crystal & symmetry & theory & formation energy [eV/atom] \\
\hline
CoTi4Sb2 & I4/mcm & DFT (r2SCAN) & -0.50 \\
Co17Sm2H3 & R-3m & DFT (r2SCAN) & -0.07 \\
Cs3Ca2PbI9 & P-3m1 & r2SCAN+rVV10 & -1.59 \\
SnLaSb2 & P4/mmm & r2SCAN+rVV10 & -0.68 \\
PdRhZr & Cm & DFT (r2SCAN) & -0.81 \\
AlIr4La2Ge3 & P-4m2 & DFT (r2SCAN) & -0.90 \\
ZnIrW & P4/nmm & DFT (r2SCAN) & -0.21 \\
CrVTi & Amm2 & DFT (r2SCAN) & 0.07 \\
InMnO3 & P21/m & r2SCAN+U & -1.91 \\
NbInCa2O6 & P21/c & DFT (r2SCAN) & -2.90 \\
Gd2H2I3Br & P3m1 & r2SCAN+rVV10 & -1.47 \\
La2MgRh2 & Immm & DFT (r2SCAN) & -0.64 \\